Calculated properties

[r2SCAN+U] Mo2MgO4 in Fd-3m, #227: piezoelectric coefficient e_33 along the direction of its maximum = 0.00 C/m2, piezoelectric charge coefficient d_33 along the direction of its maximum = 0.0 pC/N, max. piezoelectric shear coefficient d_shear = 2.4 pC/N, d_h = 0.0 pC/N, max. clamped-film piezoelectric constant e31,f = 0.10 C/m2
[r2SCAN+D4] Bi3AsTe6 in R3m, #160: bulk modulus B_0 = 28 GPa
[DFT-r2SCAN] Sc5SiTe5(101) surface in C2/m, #12: work function φ = 4.02 eV
[DFT-r2SCAN] Nb4SrK3O12 in Im-3m, #229: G-modulus = 119 GPa, Young's modulus = 296 GPa
[r2SCAN+rVV10] Bi2ZnNd(101) surface in P4/nmm, #129: surface energy γ = 0.55 J/m2
[DFT-r2SCAN] AgTe3(221) surface in Im-3m, #229: surface energy γ = 0.23 J/m2
[DFT-r2SCAN] CuSr2Si3(010) surface in Fmmm, #69: surface energy γ = 1.19 J/m2
[Boltzmann equation in r2SCAN+rVV10] Hg5Te4Se in R3m, #160: mean fractional phonon linewidth ⟨Γ/ω⟩ at T = 300 K from vdW-corrected r²SCAN = 14.4 %
[DFT-r2SCAN] wulfenite (lead molybdate) in I41/a, #88, (112) slab: surface energy γ = 0.34 J/m2
[DFT-HSE06] TiYSbO6 in Pna21, #33: theoretical energy gap = 4.53 eV
[r2SCAN, Reuss's bound at 300 K] HfBa2O4 in I4/mmm, #139: r2SCAN Reuss-averaged bulk modulus at 300 K = 113.6 GPa
[DFT-r2SCAN] Rb2Li2GeO4 in P-1: density = 3.96 g cm⁻³, energy relative to competing phases = -29 meV per atom, E_coh = 4.20 eV/atom
[DFT-r2SCAN] VNiTe2 in Pmna, #53: V/N = 23.1 Å³ per atom
[linear response in r2SCAN] Sc3SeS2 in P63/mmc, #194, spin-orbit: if heavy: r2SCAN e-ph coupling parameter λ (incl. SOC correction, if any) = 0.62
[DFT-r2SCAN] Ag2InGaO4 in P-3m1: r2SCAN Boltzmann-transport lattice thermal conductivity κ_l along the best-conducting direction at 300 K = 17.68 W/m-K
[Boltzmann equation in r2SCAN] ilmenite FeTiO3 in R-3 (remark: without scattering by electrons or spins): max-to-min anisotropy ratio of the phonon thermal conductivity at 300 K from r²SCAN BTE calculations = 1.71, lattice thermal conductivity along the least conductive direction at 300 K (BTE, r2SCAN) = 3.18 W/m-K, mean phonon thermal conductivity at 300 K calculated with the r2SCAN functional = 4.67 W/m-K [experiment: thermal conductivity = 2.8 W/(m K) (ilmenite, 298 K, approximate value)]